DFT results

Within r2SCAN+rVV10, YTe2 [Immm] is found to have an ε″ (interband, 3 eV) of 5.3 and an ε″ (interband, 5 eV) of 10.
Within r2SCAN meta-GGA, Zn2Pd2La3Si4 [Immm] is found to have an ε″ (interband, 0.5 eV) of 47, an ε″ (interband, 0.75 eV) of 37, an ε″ (interband, 1 eV) of 27, an ε″ (interband, 1.25 eV) of 21, an ε″ (interband, 1.5 eV) of 16 and an ε″ (interband, 2 eV) of 17.